Simulation summary

According to DFT-PBEsol, one Mo adatom on 0.25 ML I/Pt(111) (remark: not checked against measurements; it may sink or react before it hops; functionals disagree on its spin; the added element's arrangement is assumed) has a lowest-barrier direction's hop activation energy of 0.588 eV.
At the r²SCAN ΔSCF on r²SCAN+rVV10 geometries level, a C atom (bonded to 2 H, N and C) of intact adsorbed HNEtMe on pristine Ru(0001) (θ = 0.99 nm⁻²) (remark: its lab check passed, but had no case like this) shows a C 1s core-level binding energy (CLBE, Fermi-level reference, aligned to one measured peak) of 285.76 eV.
According to DFT-HSE06, a substitutional indium impurity at the gallium site complexed with a nitrogen vacancy (InGa–VN) in wurtzite gallium mononitride (lowest-energy structure taken separately for each charge) (remark: not checked against measurements) has a lowest principal value of the force dipole tensor at defect charge q = 0 (positive when it dilates the crystal) of 1.4 eV, an intermediate principal elastic dipole component, charge 0 (sign convention: positive = expansive) of 1.8 eV and an elastic dipole tensor, max. principal value (q = 0, > 0 for expansion) of 13.1 eV.
According to a mean-field microkinetic model on optB88-vdW//rev-vdW-DF2 (worse than guessing on published processes), thermal ALD of CuAl2 on Al-terminated θ-CuAl2(001) from Cu(hfac)(cod), then AlCl3, then H2 (doses: 10 Pa for 2 s then 100 Pa for 10 s then 100 Pa for 10 s, with 5 s purges, cod: 1,5-cyclooctadiene, hfac: hexafluoroacetylacetonate) (remark: this model missed its lab check; the precursor already loosens a ligand as it lands; the model has no sink for the precursor's carbon, so any that stays limits growth; saturation is unsure, as dense layers rebuild the surface; no growth of CuAl2, with solid Al2O3 favoured; that may be false, as this functional puts deposition too far uphill; not yet steady) has a net GPC (Al, 300 °C) of -0.099 atoms/nm² and a net GPC (Cu, 300 °C) of 0.00 atoms/nm².
At the DFT-PBEsol level, the band of the antisymmetric N-C stretch of CH3 bonded to N (3 modes per cell) at the reacting site after the step Mg-O-H* + Hf(NMe2)4 → Mg-O-Hf(NMe2)3* + HNMe2 (earlier: MgCp2 binds at O-H and loses Cp as CpH, then H2O replaces the grafted group's Cp with OH, releasing CpH) on α-cristobalite SiO2(101) with 4.9 single silanols per nm² (1.6 nm² cell) (remark: the product may have lower forms) shows a ⟨d⟩ of the stretching bonds of 1.451 Å.
According to rev-vdW-DF2//r²SCAN+rVV10, the etch reaction MnCl2(s) + 2 PF3(g) → MnCl2(PF3)2(g) of MnCl2(s) (R-3m) (remark: only r2SCAN+rVV10 has a lab check's verdict) has an overall reaction energy per removed atom of 1.37 eV.
At the DFT-r2SCAN level, an H atom (neighbours Ga at 1.51 Å (which has 3 O), In at 2.17 Å (6 O); nearest O at 2.13 and 2.40 Å) at an O vacancy with one H 3.3 Å away (charge 0; as H on metal; the missing O was bonded to 3 Ga; the metals nearest to the vacant site are Ga at 1.4 Å, Ga at 1.8 Å, Ga at 2.2 Å, Ga at 3.2 Å and Ga at 3.6 Å) in a-InGaO (In:Ga = 1:5) (remark: not checked against measurements; a learned potential made the glass; this form is never the stable one in HSE06) shows an isotropic hyperfine constant A_iso of ¹H of 7.7 MHz, a principal value of A(¹H) with the smallest magnitude of 6.3 MHz, a principal ¹H hyperfine coupling constant of intermediate magnitude of 7.0 MHz and a ¹H A-tensor principal value (largest by absolute value) of 9.8 MHz.
According to r²SCAN+rVV10, the etch step *AsH + HF(g) → F (on 1 Ga) + *AsH-H (HF splitting its H-F bond; once the site has reacted with 1 HF) on bare GaAs(110) (1.35 nm² cell) (remark: not checked against measurements; other bonds change too) has a ΔE_min of the same dissociation, separated reactants → lowest product found, any bonding of -0.15 eV.
According to DFT-r2SCAN, Bi_i in amorphous W4N (initially placed in the largest voids and relaxed, averaged over sites) (remark: a learned potential made the glass) has a QTAIM charge of Bi at the saddle point of the hop with the smallest migration barrier of -0.09 e, a Bader volume of Bi at the saddle point of the lowest-barrier hop of 20.9 Å3, a Bi magnetic moment at the saddle point of the easiest hop of 0 Bohr magnetons and a nearest-neighbour distance of Bi at the saddle point of the lowest-barrier hop of 2.60 Å.
According to DFT-HSE06, a substitutional nitrogen impurity at the sulfur site complexed with a substitutional nitrogen impurity at the sulfur site (NS–NS) in 2H-tungsten(IV) sulfide (P63/mmc) (2H polytype, at the measured lattice, charge 0, Cs symmetry, local vibrational mode: the highest of 8, shared by the defect's N and N) has a harmonic frequency ω of 641 cm-1.
According to harmonic transition-state theory on rev-vdW-DF2, the TaSi2(10-12) surface reaction SiH3CH3* → SiH2CH3* + H* (Si-terminated slab, 11.8 at./nm² of preadsorbed Si) (surface cell area 1.53 nm²) (remark: this method missed its lab check on clean surfaces' barriers) has a lg(k_fwd/s⁻¹) at 200 °C of 6.4, a lg(k_fwd/s⁻¹) at 300 °C of 7.4, a lg(k_fwd/s⁻¹) at 400 °C of 8.0, a 300 °C reverse rate constant per site at unit coverages, log10(k/s⁻¹) of -1.7 and a log10 of the fraction of gas-phase collisions with the surface that lead to reaction at 300 °C of -4.4.
According to ωB97M-V//r²SCAN+rVV10, the reaction OH* + phenol → OPh* + H2O (surface group's replacement) on wurtzite ZnO(0001) with a bridging hydroxyl coverage of 5.6 OH/nm² (1.08 nm² surface cell) (remark: not checked against measurements; the polar slab has an unscreened field; the product isn't quite the equation's) has a net reaction energy including product desorption, from separated reactants to separated products of -0.42 eV, an E(adsorbed products) − E(separated reactants), before desorption of -1.77 eV and a desorption energy E_des (gaseous product) of 1.35 eV.
According to DFT-HSE06, a substitutional titanium impurity at the gallium site (TiGa) in zinc-blende gallium monophosphide (charge 0, spin 1/2, about D2 symmetry, nucleus: P with 4 Ga at 2.35 to 2.36 Å, 5.97 Å from the atom with the most spin, mean of 4 alike) (remark: the isotropic part lacks core polarization) has a ³¹P Fermi contact hyperfine constant of 2.71 MHz and a ³¹P anisotropic hyperfine coupling constant b (A∥ = a + 2b) of 0.43 MHz.
At the r²SCAN+rVV10 level, the rock-salt phase of AlN containing 8.33 at.% Ti (cation basis) and 8.33 at.% C (anion basis) (zero stress, one Al44Ti4C4N44 special quasirandom structure (SQS)) (remark: the same calculation in HSE06 missed its lab check) shows a theoretical energy band gap (counting any defect levels) of 1.56 eV.
At the transition-state theory on RPBE//r²SCAN+rVV10 level, the reaction F* + H* → HF(g) (recombinative desorption) at the two atoms of one dimer (Ge-F and Ge-H) on otherwise chlorine-covered, 2×1-reconstructed (001) surface of silicon (2.36 nm² supercell) (remark: r2SCAN+rVV10 missed its lab check on barriers) shows a log₁₀[k(400 °C)/s⁻¹] for the barrier-crossing step of 1.5, a log₁₀[k(600 °C)/s⁻¹] for the barrier-crossing step of 4.2, a log₁₀[k(800 °C)/s⁻¹] for the barrier-crossing step of 5.9 and a log₁₀[k(1000 °C)/s⁻¹] for the barrier-crossing step of 7.1.
At the RPBE+D4 level, Cu-for-Mo substitution at the commensurate interface of tetragonal MoSi2(110) with two-layer graphene (solute coverage of one atom per 0.71 nm², surface unit cells matched 4:13, relative rotation 13.9°, 2.1% and 1.8% strain on graphene) (remark: the same calculation in r2SCAN missed its lab check; an idealized interface, with no sites tried inside the graphene) shows an effect of solute on work of separation, per solute atom, Rice-Wang (positive = cohesion-enhancing, negative = embrittling), MoSi2-side fracture surface carrying the solute of -0.29 eV.